Simulation summary

formula & system & functional & remark & ⁹¹Zr anisotropic hyperfine coupling constant b (A∥ = a + 2b) [MHz] \\
\hline
m-zirconium oxide & complex of substitutional aluminum on the zirconium site and hydrogen at an interstitial site, charge -1, spin 1/2, about C1 symmetry, nucleus: Zr with 7 O at 2.05 to 2.30 Å, 5.79 Å from the atom with the most spin & PBEsol on HSE06 geometries & hardly checked against measurements for such a metal; this charge is never the stable one; the orbital term is left out, and may be large; the isotropic part lacks core polarization & 0.56 \\